Simulation summary

At the rev-vdW-DF2 level, Ti(N(CH3)2)2(HCl)N adsorbed on N/Ti-terminated TiN(100) (remark: some starts fell apart, so it may be short-lived) shows a shortest bond from adsorbate Ti to surface N of 1.93 Å, a shortest bond from adsorbate Ti to surface Ti of 2.85 Å, a shortest bond from adsorbate N to surface Ti of 2.23 Å, a shortest bond from adsorbate N to surface N of 1.43 Å, a longest Ti-N bond length within the adsorbate of 2.12 Å and a C-N bond length within the adsorbate of 1.47 Å.